Calculated properties

crystal	space group	theory	mean Bader atomic volume of barium [Å3]	mean Bader atomic volume of selenium [Å3]	mean Bader atomic volume of sulfur [Å3]
Ba4Se3S	Pmmm	r2SCAN+rVV10	28.4	43.0	39.4